DFT results

1L-CdBr2/1L-WTeS
functional: r2SCAN+rVV10 with HSE06 band edges
conduction band offset (top layer relative to the bottom layer): 0.873 eV

GaAs0.375Sb0.625/In0.5Ga0.5As on GaAs0.375Sb0.625(001)
functional: HSE06+SOC
conduction band offset (second layer relative to the first layer): -0.471 eV
valence band offset (first layer relative to the second layer): 0.406 eV
theoretical band gap of the first layer: 0.616 eV
theoretical band gap of the second layer: 0.551 eV

tetragonal Sr4As2O(001)/rhombohedral Ga2O3(10-11)
functional: r2SCAN+rVV10
work of separation: 1.66 J m⁻²
shortest distance across the interface: 2.37 Å
interface dipole: -1.67 eV

cubic Si(110)/cubic Tl2PtCl6(110), fit 2
functional: r2SCAN+rVV10
work of separation: 1.26 J m⁻²
shortest distance across the interface: 2.12 Å
interface dipole: -0.357 eV